According to r2SCAN, an extra S atom at the dangling bond of a Si atom bound to three C atoms near the interface of SiO2 on the (0001) and (000-1) faces of 4H-SiC (interface 1 (SiO2 on the silicon face, (0001), of 4H-SiC), 0.8 Å into the 4H-SiC) (remark: one site in one model; a lower structure may be missing; the passivant also bonds to other atoms; its rebonding leaves an atom further out short of a bond; its depth differs with its charge; the same calculation in HSE06 missed its lab check) has a transition level above valence band of 4H-SiC (+1/0) of 0.29 eV.